crystal & symmetry & system & functional & result & observed \\
\hline
monoclinic AlGaRh$_{4}$Si$_{4}$ & C2/m & - & r2SCAN & electronic DOS in a window of about ±0.4 eV centered on the Fermi energy 0.235 states/eV per atom; frequency of the highest optical mode at Γ in the computed cell 416.3 cm⁻¹; ΔH$_{mix}$ relative to Rh$_{2}$AlSi$_{2}$ (P$\bar{3}$m1) and Rh$_{2}$GaSi$_{2}$ (P$\bar{3}$m1) 0.365 meV atom⁻¹ & - \\
romarchite (tin(II) oxide) & - & -3% uniaxial strain along [110] & HSEsol & calculated band gap E$_{g}$ 0.00 eV & unstrained SnO (P4/nmm): band gap 0.7 eV (indirect, approximate) \\